{"formula": "bare RuAl(110)", "case": "surface Al atom (bonded to 6 Ru and 3 Al, and to 2 C and Cr of the adsorbate; 0.1 Å below the adsorbate-free surface's top heavy atom) beside reacted Cr(CO)6 (split into C5CrO5 (on Al and Ru) and CO (on Al and Ru)), coverage 1.00 per nm²", "xc": "r2SCAN+rVV10", "remark": "other products may be lower", "aluminum–chromium bond distance to the adsorbate [Å]": 2.66}